Task: estimate the r2SCAN+rVV10 result for zincblende cadmium selenide.
Answer: calculated density 5.60 g/cm^3 and cohesive energy per atom 2.74 eV per atom
When it is measured, the density is 5.74 g/cm³ (zincblende, 300 K). When CdSe (P63mc) is measured, the cohesive energy is 108.8 kcal/mol (atomization energy per formula unit).

Q: What does r2SCAN give for hexagonal MgNi6As4 [P-6m2, hexagonal]?
A: The calculated density is 7.66 g/cm^3, the energy relative to competing phases is 41 meV per atom, the cohesive energy per atom is 4.04 eV per atom and the total density of states (TDOS) at E_F is 0.51 per eV per atom.

Q: What does r2SCAN give for orthorhombic HgZnTe2 [Pna21, orthorhombic]?
A: The calculated density is 6.81 g/cm^3, the energy relative to competing phases is 10 meV per atom and the cohesive energy per atom is 1.99 eV per atom.

Q: What does HSE06 give for RhIr2 [C2/m]?
A: The calculated density is 19.55 g/cm^3 and the energy relative to competing phases is 7 meV per atom.

Task: estimate the r2SCAN result for Li3Cu3As2S8 [P-4].
Answer: calculated density 3.37 g/cm^3, energy relative to competing phases 23 meV per atom and cohesive energy per atom 3.47 eV per atom

Q: What does vdW-DF3-opt2 give for rhombohedral LiN2 [R-3m, rhombohedral]?
A: The calculated density is 2.08 g/cm^3, the energy relative to competing phases is -51 meV per atom and the total density of states (TDOS) at E_F is 0.36 per eV per atom.

Q: What does r2SCAN give for Ba3Pd2S [Cmmm]?
A: The calculated density is 5.63 g/cm^3, the energy relative to competing phases is 50 meV per atom, the cohesive energy per atom is 4.03 eV per atom and the total density of states (TDOS) at E_F is 0.17 per eV per atom.

Task: estimate the r2SCAN+rVV10 result for HgAsO2 [P21/c].
Answer: calculated density 6.89 g/cm^3, energy relative to competing phases 60 meV per atom and cohesive energy per atom 3.31 eV per atom

Q: What does r2SCAN give for WRe2C2 [P63/mmc]?
A: The calculated density is 17.40 g/cm^3, the energy relative to competing phases is 26 meV per atom, the cohesive energy per atom is 7.75 eV per atom and the total density of states (TDOS) at E_F is 0.23 per eV per atom.

Q: What does r2SCAN+rVV10 give for cubic Mg4Pt3Cd [Im-3m, cubic]?
A: The calculated density is 10.18 g/cm^3, the cohesive energy per atom is 4.02 eV per atom and the total density of states (TDOS) at E_F is 0.369 per eV per atom.

Task: estimate the r2SCAN+rVV10 result for tetragonal Ba4As2Se [I-42d, tetragonal].
Answer: calculated density 5.32 g/cm^3, energy relative to competing phases -41 meV per atom and cohesive energy per atom 4.22 eV per atom

Q: What does rev-vdW-DF2 give for orthorhombic GaAsS3 [Cmc21, orthorhombic]?
A: The calculated density is 3.68 g/cm^3 and the energy relative to competing phases is 40 meV per atom.

Q: What does r2SCAN+rVV10 give for triclinic Cs2TlInSb2 [P-1, triclinic] (non-spin-polarized)?
A: The calculated density is 5.89 g/cm^3 and the cohesive energy per atom is 2.51 eV per atom.

Task: estimate the r2SCAN result for rhombohedral Hf2CN [R-3m, rhombohedral].
Answer: calculated density 13.20 g/cm^3, energy relative to competing phases 9 meV per atom, cohesive energy per atom 7.90 eV per atom and total density of states (TDOS) at E_F 0.22 per eV per atom

Q: What does r2SCAN+rVV10 give for cubic LiHf2S4 [Fd-3m, cubic]?
A: The calculated density is 5.72 g/cm^3, the energy relative to competing phases is 9 meV per atom, the cohesive energy per atom is 5.67 eV per atom and the total density of states (TDOS) at E_F is 0.48 per eV per atom.

Task: estimate the r2SCAN result for Ca [I4/mmm].
Answer: calculated density 1.54 g/cm^3, energy relative to competing phases 16 meV per atom and total density of states (TDOS) at E_F 1.47 per eV per atom
Experiment gives Ca (Fm-3m) a density of 1.54 g/cm³ (given as relative density).

Q: What does PBEsol give for orthorhombic Ti3Re6Al [Amm2, orthorhombic]?
A: The calculated density is 14.68 g/cm^3, the energy relative to competing phases is 32 meV per atom and the total density of states (TDOS) at E_F is 0.53 per eV per atom.

Q: What does rev-vdW-DF2 give for orthorhombic thallous fluoride [Cmcm, orthorhombic]?
A: The calculated density is 8.04 g/cm^3 and the energy relative to competing phases is 11 meV per atom.
As measured, TlF (Pbcm) has a density of 8.36 g/cm³ (293 K).

Task: estimate the r2SCAN result for tetragonal Ni2BeZn [P4/mmm, tetragonal].
Answer: calculated density 7.86 g/cm^3, energy relative to competing phases 10 meV per atom, cohesive energy per atom 3.98 eV per atom and total density of states (TDOS) at E_F 0.26 per eV per atom

Q: What does r2SCAN give for orthorhombic BaAu2GeS4 [I222, orthorhombic]?
A: The calculated density is 5.97 g/cm^3, the energy relative to competing phases is 12 meV per atom and the cohesive energy per atom is 3.95 eV per atom.

Q: What does r2SCAN give for orthorhombic Ba5Pd4S [Immm, orthorhombic]?
A: The calculated density is 6.00 g/cm^3, the energy relative to competing phases is 33 meV per atom, the cohesive energy per atom is 3.88 eV per atom and the total density of states (TDOS) at E_F is 0.12 per eV per atom.

Q: What does r2SCAN give for hexagonal aluminum monosulfide [P63/mmc, hexagonal]?
A: The calculated density is 2.16 g/cm^3, the energy relative to competing phases is 18 meV per atom and the cohesive energy per atom is 4.29 eV per atom.

Task: estimate the r2SCAN result for tetragonal AgCuHgGeTe4 [I-4, tetragonal].
Answer: calculated density 6.52 g/cm^3, energy relative to competing phases 2 meV per atom, cohesive energy per atom 2.66 eV per atom and total density of states (TDOS) at E_F 0.03 per eV per atom

Q: What does r2SCAN+rVV10 give for monoclinic TlBa2PbO6 [C2/m, monoclinic]?
A: The calculated density is 8.30 g/cm^3, the cohesive energy per atom is 4.47 eV per atom and the total density of states (TDOS) at E_F is 0.295 per eV per atom.